[r2SCAN+rVV10] Pb4MnSe2Te3 [I4mm], -2.4% biaxial strain in the (001) plane (remark: not the ground state): volume = 29 Å³ per atom
[hybrid DFT (HSE06)] cubic PtNi3Rh4Ge4 [P-43m, cubic], at p = 3 GPa: density of states within about 0.4 eV of the Fermi level = 0.342 states/eV per atom
[hybrid DFT (HSE06)] monoclinic WMg3N4 [C2/m, monoclinic]: volume = 12 Å³ per atom
[DFT (r2SCAN)] tetragonal CdLi2GeTe4 [I-42m, tetragonal]: mean electron effective mass = 0.26 electron masses